indium gallium zinc oxide in #10, tin–vacancy defect pair (Sn_Ga–V_Ga), Ga and Zn ordered in rows, charge -1, spin 1/2, about C1 symmetry, nucleus: O with 2 Ga at 1.88 to 2.21 Å and 2 Zn at 1.98 to 1.99 Å, 2.55 Å from the atom with the most spin | DD-PBE0 on HSE06 geometries (remark: this charge is never the stable one) | isotropic hyperfine parameter a for ¹⁷O -24.3 MHz | A_dip(¹⁷O) (A∥ = A_iso + 2A_dip) -14.0 MHz | Voronoi spin population of the atom 0.079 electrons
surface step CH₃CH₂OH* + Br* → CH₃CH₂O* + HBr* on the (110) face of tungsten | r²SCAN+rVV10//rev-vdW-DF2 (remark: the same calculation in rev-vdW-DF2 missed its lab check) | E_TS − E_IS, with the reactants adsorbed separately as the initial state 1.44 eV
gaseous SiF(NCO), name: fluoro(isocyanato)silicon | ωB97M-V//ωB97X-D3(BJ) | contribution of silicon 3p atomic orbitals to the molecular orbital holding the excess electron in the relaxed anion 86 % | contribution of fluorine 2p atomic orbitals to the molecular orbital holding the excess electron in the relaxed anion 5 % | rms radius of the added electron's orbital at the anion equilibrium geometry 2.2 Å
otherwise clean Si(001)-(2×1) with one subsurface Sn atom directly below the reaction site, reaction H* + H* → H2(g) (recombinative desorption) at neighbouring atoms of two dimers in one row (Si-H and Si-H), 2.36 nm² cell | r²SCAN+rVV10 (remark: this method missed its lab check on barriers) | activation energy barrier (E_a) 2.03 eV | backward barrier from the adsorbed products 0.25 eV
TiO₂ (α-PbO₂ prototype, 8 f.u.) with 2 Y-for-Ti and 1 W-for-Ti substitutions, lowest arrangement found, stress-free | r²SCAN+rVV10 (remark: this method missed its lab check; the α-PbO2-type cell is partly reconstructed; these methods wrongly put other TiO2 phases below rutile; the α-PbO2-type cell's phonons weren't tested) | energy with the rutile phase taken as zero -233.0 meV per formula unit
MgAlSi in #62 | RPBE (remark: not checked against measurements) | (ρ₀λ)_a, constant mean free path 32.1 ×10⁻¹⁶ Ω m² | resistivity–mean free path product for transport along b, constant-λ approximation 9.86 ×10⁻¹⁶ Ω m² | ρλ along the c axis at constant λ 12.6 ×10⁻¹⁶ Ω m² | directionally averaged resistivity–mean free path product, constant-λ approximation 14.2 ×10⁻¹⁶ Ω m²
chromium–manganese neutral-atom pair in isolation, lowest electronic state found, positive if the Mn end is positive | scalar-relativistic r²SCAN | μ(R = 1.8 Å) -0.80 D | μ(R = 2 Å) -0.85 D | μ(R = 2.2 Å) -0.87 D
the gas-phase dissociative ionization e⁻ + NbF5 → NbF4 + F⁺ + 2 e⁻ | CCSD(T)//ωB97X-D3(BJ) (remark: not checked against measurements) | thermochemical threshold at 0 K 22.65 eV